DFT results

amorphous HfO2 with 6.7 OH per nm², Hf atom (bonded to 4 Br, and to 2 O of the surface) of intact adsorbed HfBr4, coverage 0.84 per nm² by r2SCAN ΔSCF on r2SCAN+rVV10 geometries (remark: not checked against measurements; one small patch, and a learned potential made the glass; less sure for a transition metal in a compound) -> XPS chemical shift of Hf 4f7/2 vs. Hf bonded to 4 Br in HfBr4(g) -2.26 eV, initial-state contribution to the Hf 4f7/2 core-level shift relative to Hf bonded to 4 Br in gas-phase HfBr4 -1.35 eV, Hf 4f7/2 final-state shift (screening part only) vs. Hf bonded to 4 Br in HfBr4(g) -0.91 eV
(101) surface of α-cristobalite SiO2 bearing 2.4 trimethylsiloxy and 2.4 OH groups per square nanometer, Hf atom (bonded to 4 Br, and to O of the surface) of intact adsorbed HfBr4, coverage 0.61 per nm² by PBEsol ΔSCF on r2SCAN+rVV10 geometries (remark: not checked against measurements; one of several forms of this termination; less sure for a transition metal in a compound) -> XPS chemical shift of Hf 4f7/2 vs. Hf bonded to 4 Br in HfBr4(g) -1.49 eV